{"compound": "germanium-I", "system": "v_{Ge}–P_{Ge}, at the measured lattice, charge 0, spin 1/2, about Cs symmetry, nucleus: Ge with 3 Ge at 2.46 to 2.48 Å, with the most spin", "method": "HSE06 hybrid DFT", "remark": "probably depends on the cell's size; sensitive to the k-mesh; rough, as it's sensitive to the k-mesh; the isotropic part lacks core polarization", "⁷³Ge A-tensor principal component with the smallest absolute value [MHz]": -160, "germanium-73 hyperfine tensor eigenvalue with the middle absolute value [MHz]": -160, "⁷³Ge principal hyperfine coupling constant (largest in magnitude) [MHz]": -207}